First-principles data

AgCd2InS4 [Pmn21] by HSE → computed direct band gap 1.89 eV, density 4.75 g/cm³, decomposition energy (negative if stable) 0 meV/atom
Sc6TcPd5 (100) surface [Cmmm, no. 65] by r²SCAN → surface energy γ 1.45 J m-2
Pt3Rh2Se10 [P-3m1, no. 164] by r²SCAN+rVV10 → mean atomic volume 20.2 Å^3/atom
Ga8V7SbO24 [C2/m, no. 12] by r²SCAN+U → ΔHf -2.21 eV/atom
MnNbSe5 [P21/m] by r²SCAN+rVV10 → area-normalized exfoliation energy 24.94 meV Å⁻²
ZnAl2Se2S2 (100) surface [C2, no. 5] by r²SCAN+rVV10 → ionization potential 6.25 eV
Zr3NbO [Pm-3m, no. 221] by r²SCAN+rVV10 → ΔHf -1.15 eV/atom
CaMgAl [Imma], (211) surface by r²SCAN → surface energy γ 0.84 J m-2
Ag2HfTeO6 [R3], Y on Hf's site by r²SCAN, against HSE06's band edges → EA − EV 1.10 eV, depth ΔE of the deepest defect level from the closer of Ec and Ev 1.10 eV
Sc6GeS3 [C2/m, no. 12] by r²SCAN → net magnetic moment μ 0.00 μB per atom
scheelite-type LuVO4 [I41/a, no. 88] by r²SCAN (on a learned potential's structures, which DFT didn't relax again where its forces were small, with any size correction from that potential's own relaxations) → interstitial Cu migration barrier along the lowest-energy path 1.353 eV
Ti(CO3)2 (001) surface [P21/c, no. 14] by r²SCAN+rVV10 → ionization potential 8.29 eV
Ti4AgC3 [P63/mmc], rich: C by GGA-PBEsol → surface energy γ of the lowest-energy face in its most stable termination at the carbon-rich limit 0.82 J m-2, Φ (lowest-energy face, lowest-energy termination, C-rich limit) 3.56 eV
MnFeCo2 [P4/mmm, no. 123], dilute Zn impurity by r²SCAN → dissolution energy of zinc 0.24 eV, ΔH_sol(Zn) at saturation 0.32 eV, V(cell with one Zn solute) − V(pristine cell) 4.1 Å³
ScAg4 (110) surface [I4/m, no. 87] by r²SCAN → E_vac − EF 4.21 eV
ZnZr6N4 [Cmcm, no. 63] by r²SCAN+rVV10 → mean atomic volume 14.2 Å^3/atom
LaMgGa3O7 [Cmm2, no. 35] by r²SCAN → density 4.98 g/cm³, decomposition energy (negative if stable) 142 meV/atom, cohesive energy (E_coh) 5.33 eV/atom
BaAl2Te2Se2 [Cccm, no. 66] by r²SCAN+rVV10 → mean atomic volume 32.1 Å^3/atom
Ti4O5 (001) surface [I4/m, no. 87] by r²SCAN → surface energy γ 1.10 J m-2
CuNiCoS4 [Imma] by r²SCAN+rVV10 → shear modulus μ 52 GPa, Young's modulus of elasticity 137 GPa
Ba7W4O19 [C2/m, no. 12] by DD-r²SCANH with spin-orbit coupling → DD-r2SCANH minimum direct gap minus fundamental gap 0.08 eV
Dy2AsS [Pmmn, no. 59] by r²SCAN+rVV10 → density 8.00 g/cm³, decomposition energy (negative if stable) 3 meV/atom, electronic DOS g(EF) 0.29 per eV per atom
BiIn4Te3 [I4/mmm], interstitial N by r²SCAN+rVV10 → interstitial nitrogen binding energy -1.53 eV, relaxation volume of one N interstitial 9.9 Å³, change in total magnetic moment of the cell on adding one N atom 0.00 μB
RuIr2 (001) surface [Immm, no. 71] by r²SCAN → surface energy γ 3.23 J m-2
CaAg2Bi2 (112) surface [P4/nmm, no. 129] by r²SCAN → surface energy γ 0.43 J m-2
Mg2CdSe3 (010) surface [Cc, no. 9] by r²SCAN → surface energy γ 0.46 J m-2
La9In4 [I4/m], (120) surface by r²SCAN → surface energy γ 0.87 J m-2
ferrobustamite (Ca5FeSi6O18) by r²SCAN → density 3.08 g/cm³, decomposition energy (negative if stable) 12 meV/atom, cohesive energy (E_coh) 6.26 eV/atom
Cu2CdGeTe4 [I-42m] by HSE → computed direct band gap 0.74 eV
Ba2CuHgO4 [P4/mmm, no. 123] by r²SCAN → ΔHf -1.83 eV/atom
PtTl [P63/mmc, no. 194] by r²SCAN → mean atomic volume 21.8 Å^3/atom
Hf2ZrN4 [Pnma] by HSE → computed direct band gap 0.58 eV, computed Eg^SOC 0.58 eV